Computed values

r2SCAN meta-GGA run on Ir3Nb12Ta (Pmmm) finished: plasma frequency = 3.27 eV, root-mean-square Fermi velocity = 3.17 ×10⁵ m/s, bulk resistivity × electron mean free path = 16.0 ×10⁻¹⁶ Ω m², min. plasma freq. = 2.55 eV, maximum plasma energy ħω_p = 3.62 eV, ρλ along the most favorable axis = 13.3 ×10⁻¹⁶ Ω m²
r2SCAN meta-GGA run on TbPdTl (P-62m) finished: plasma frequency = 3.50 eV, root-mean-square Fermi velocity = 3.55 ×10⁵ m/s, bulk resistivity × electron mean free path = 18.3 ×10⁻¹⁶ Ω m², min. plasma freq. = 2.69 eV, maximum plasma energy ħω_p = 4.73 eV, ρλ along the most favorable axis = 9.83 ×10⁻¹⁶ Ω m²
r2SCAN meta-GGA run on MgFeRhPd (F-43m) finished: plasma frequency = 4.75 eV, root-mean-square Fermi velocity = 4.35 ×10⁵ m/s, bulk resistivity × electron mean free path = 13.1 ×10⁻¹⁶ Ω m², transport spin polarization = 53 %
r2SCAN meta-GGA run on In2Zn2Rh3 (C2/m) finished: plasma frequency = 5.09 eV, root-mean-square Fermi velocity = 6.15 ×10⁵ m/s, bulk resistivity × electron mean free path = 12.4 ×10⁻¹⁶ Ω m², min. plasma freq. = 3.90 eV, maximum plasma energy ħω_p = 5.78 eV, ρλ along the most favorable axis = 10.6 ×10⁻¹⁶ Ω m²
r2SCAN meta-GGA run on AuZrY (P2_1/m) finished: plasma frequency = 3.02 eV, root-mean-square Fermi velocity = 3.20 ×10⁵ m/s, bulk resistivity × electron mean free path = 19.1 ×10⁻¹⁶ Ω m², min. plasma freq. = 1.70 eV, maximum plasma energy ħω_p = 3.67 eV, ρλ along the most favorable axis = 12.5 ×10⁻¹⁶ Ω m²
r2SCAN+rVV10 run on PtBa3 (Cmcm) finished: plasma frequency = 1.75 eV, root-mean-square Fermi velocity = 2.94 ×10⁵ m/s, bulk resistivity × electron mean free path = 51.0 ×10⁻¹⁶ Ω m², min. plasma freq. = 1.72 eV, maximum plasma energy ħω_p = 1.78 eV, ρλ along the most favorable axis = 50.1 ×10⁻¹⁶ Ω m²
r2SCAN meta-GGA run on Pd2Cu (P63/mmc) finished: plasma frequency = 4.27 eV, root-mean-square Fermi velocity = 2.86 ×10⁵ m/s, bulk resistivity × electron mean free path = 10.3 ×10⁻¹⁶ Ω m², min. plasma freq. = 3.45 eV, maximum plasma energy ħω_p = 5.56 eV, ρλ along the most favorable axis = 5.90 ×10⁻¹⁶ Ω m²
r2SCAN meta-GGA run on InNi4Sr2Ge3 (P-4m2) finished: plasma frequency = 4.17 eV, root-mean-square Fermi velocity = 4.33 ×10⁵ m/s, bulk resistivity × electron mean free path = 12.8 ×10⁻¹⁶ Ω m², min. plasma freq. = 3.35 eV, maximum plasma energy ħω_p = 4.53 eV, ρλ along the most favorable axis = 10.6 ×10⁻¹⁶ Ω m²